Simulation summary

transition-state theory on HSE06-D3(BJ)//r2SCAN+rVV10 gives the etch step (*O)2SiF2 + H2O(g) → (*O)SiF2(OH) + *OH (H2O breaking the Si-O back bond; once the site has reacted with 1 HF) on α-cristobalite SiO2(101) surface with a coverage of 4.9 F/nm² (computational cell spanning 1.63 nm² in the surface plane) (remark: r2SCAN+rVV10 missed its lab check on barriers; a lower path may exist) a common logarithm of the rate in s⁻¹ per empty site for crossing the barrier from the gas at 1 Torr and 25 °C of -13.5, a common logarithm of the rate in s⁻¹ per empty site for crossing the barrier from the gas at 1 Torr and 250 °C of -6.8, a common logarithm of the rate in s⁻¹ per empty site for crossing the barrier from the gas at 1 Torr and 600 °C of -3.2, a log10 of the forward rate constant (s⁻¹) at 25 °C, starting from the adsorbed reactant of -7.1 and a log10 of the forward rate constant (s⁻¹) at 250 °C, starting from the adsorbed reactant of 0.7.